Computed values

compound & space group & theory & calculated band gap [eV] \\
\hline
Na$_{2}$NiSc$_{2}$O$_{5}$ & R3m, no. 160 & DFT-HSE06 & 3.83 \\